Computed values

rev-vdW-DF2 gives Pt₁₁GaS₂₄ (space group R3̄) a volume of 18.1 Å³ per atom.